1. cubic BaF2 (111) on chalcopyrite CaGeN2 (110): r2SCAN+rVV10 ideal work of separation 0.885 J m⁻², shortest interatomic distance across the interface 1.97 angstrom, interface dipole -0.468 eV